- Cs₂LiNiCl₆ (P3̄m1): r2SCAN meta-GGA quadratic spin-wave dispersion coefficient 180 meV Å², exchange stiffness 0.28 pJ/m
- Pt₂AuZn₆ (C2/m): r2SCAN meta-GGA zz component of the Pt electric-field-gradient tensor in its principal axis system -3.42 ×10²¹ V/m², electric field gradient asymmetry η at the platinum nucleus 0.46, zz component of the Au electric-field-gradient tensor in its principal axis system 14.6 ×10²¹ V/m², electric field gradient asymmetry η at the gold nucleus 0.30, absolute value of the nuclear quadrupole coupling constant of gold 193 MHz, highest Au NQR frequency 98.1 MHz